Simulation summary

According to PBE, ordered Na0.5Li0.5H (P4/mmm, #123) has an energy of mixing from LiH and NaH in the Fm-3m structure of 67.19 meV/atom.